formula	space group	system	method	result
PtGa	P213	-	r2SCAN	mass density 14.76 g cm⁻³; signed distance to the hull of all other phases (positive above) 36 meV atom⁻¹; cohesive energy (E$_{coh}$) 4.92 eV atom⁻¹; total DOS at the Fermi energy 0.21 per eV per atom
LaAl$_{3}$O$_{6}$	#15	Co in an interstitial position ($\mathrm{Co_{i}}$)	the study of a defect (r2SCAN, against HSE06's band edges)	mid-gap defect formation energy in the most favourable chemical-potential limit 1.82 eV; midgap interstitial formation energy E$_{form}$ relative to the elemental phase 1.82 eV
Rh$_{2}$Bi$_{3}$ (10$\bar{1}$1)	#194	-	r2SCAN	surface energy 0.64 J/m^2
Sc$_{2}$Co	#140	-	r2SCAN+rVV10	B$_{0}$ 77 GPa
Sc$_{2}$O$_{2}$(SeO$_{3}$)	#14	-	r2SCAN	B$_{0}$ 94 GPa
Gd$_{7}$CoSc$_{8}$O$_{16}$	#166	-	r2SCAN	mass density 5.43 g cm⁻³; signed distance to the hull of all other phases (positive above) 307 meV atom⁻¹; cohesive energy (E$_{coh}$) 6.35 eV atom⁻¹; total DOS at the Fermi energy 0.14 per eV per atom
Ga$_{2}$(SO$_{4}$)(TeO$_{3}$)(OH)$_{2}$	#11	-	r2SCAN+D4	mass density 4.37 g cm⁻³; signed distance to the hull of all other phases (positive above) -7 meV atom⁻¹
Ba$_{6}$Ge$_{2}$O	#14	-	r2SCAN	heat of formation -1.00 eV atom⁻¹